Computed values

When NbW2Se4S2 [R3m] is calculated with r2SCAN+rVV10, the niobium 4d occupation number per atom is 4.0, the tungsten 5d occupation number per atom is 5.0, the occupied W 5d band centre relative to EF is -2.97 eV, the selenium 4p occupation number per atom is 4.2, the occupied Se 4p band centre relative to EF is -3.51 eV and the sulfur 3p occupation number per atom is 4.4.
We ran r2SCAN on PbZrV2O8 [P-3m1] and found that its lead 6s occupation number per atom is 1.9, its centre of gravity of the occupied Pb 6s states with respect to the top of the valence band is -5.20 eV, its lead 6p occupation number per atom is 0.7, its centre of gravity of the occupied Pb 6p states with respect to the top of the valence band is -2.97 eV, its zirconium 4d occupation number per atom is 1.7 and its centre of gravity of the occupied Zr 4d states with respect to the top of the valence band is -3.22 eV.
We ran r2SCAN+rVV10 on Sr3CaY3Te8 [R-3m] and found that its yttrium 4d occupation number per atom is 1.9, its tellurium 5s occupation number per atom is 1.8, its occupied Te 5s band centre relative to EF is -11.83 eV, its tellurium 5p occupation number per atom is 5.0 and its occupied Te 5p band centre relative to EF is -3.45 eV.
We ran r2SCAN+rVV10 on LiTlHPO3 [C2] and found that its phosphorus 3p occupation number per atom is 1.5, its centre of gravity of the occupied P 3p states with respect to the top of the valence band is -5.30 eV, its oxygen 2p occupation number per atom is 5.1 and its centre of gravity of the occupied O 2p states with respect to the top of the valence band is -2.68 eV.
We ran r2SCAN on CsSr2BiO5 [Immm] and found that its oxygen 2p occupation number per atom is 5.2 and its centre of gravity of the occupied O 2p states with respect to the top of the valence band is -1.33 eV.
When C6H2Ag2N2O4 [P43] is calculated with r2SCAN+rVV10, the silver 4d occupation number per atom is 9.9, the centre of gravity of the occupied Ag 4d states with respect to the top of the valence band is -1.91 eV, the carbon 2p occupation number per atom is 2.1, the centre of gravity of the occupied C 2p states with respect to the top of the valence band is -6.11 eV, the oxygen 2p occupation number per atom is 4.7 and the centre of gravity of the occupied O 2p states with respect to the top of the valence band is -3.87 eV.
We ran r2SCAN on Ca3SbBO3 [P63/mmc] and found that its oxygen 2p occupation number per atom is 5.2 and its centre of gravity of the occupied O 2p states with respect to the top of the valence band is -4.59 eV.
We ran r2SCAN on Hf2TaRu5Si2 [P4/mbm] and found that its hafnium 5d occupation number per atom is 2.8, its occupied Hf 5d band centre relative to EF is -3.12 eV, its tantalum 5d occupation number per atom is 3.7, its occupied Ta 5d band centre relative to EF is -3.38 eV, its ruthenium 4d occupation number per atom is 7.4 and its occupied Ru 4d band centre relative to EF is -3.19 eV.
When C12H10Mn2N4O10 [P21/c] is calculated with r2SCAN+rVV10, the nitrogen 2p occupation number per atom is 3.3, the centre of gravity of the occupied N 2p states with respect to the top of the valence band is -5.47 eV, the hydrogen 1s occupation number per atom is 0.5 and the centre of gravity of the occupied H 1s states with respect to the top of the valence band is -7.65 eV.
We ran r2SCAN on BaInGa2 [Pnma] and found that its barium 5p occupation number per atom is 5.9, its occupied Ba 5p band centre relative to EF is -13.69 eV, its indium 5s occupation number per atom is 1.1, its occupied In 5s band centre relative to EF is -5.52 eV, its indium 5p occupation number per atom is 2.1 and its occupied In 5p band centre relative to EF is -2.91 eV.
When VRh5In4 [P4/mmm] is calculated with r2SCAN, the indium 5p occupation number per atom is 2.0 and the occupied In 5p band centre relative to EF is -4.16 eV.
When Mo3SeBr7 [P3m1] is calculated with r2SCAN+U+rVV10, the molybdenum 4d occupation number per atom is 4.7, the centre of gravity of the occupied Mo 4d states with respect to the top of the valence band is -2.82 eV, the selenium 4p occupation number per atom is 4.4, the centre of gravity of the occupied Se 4p states with respect to the top of the valence band is -1.90 eV, the bromine 4p occupation number per atom is 5.3 and the centre of gravity of the occupied Br 4p states with respect to the top of the valence band is -2.62 eV.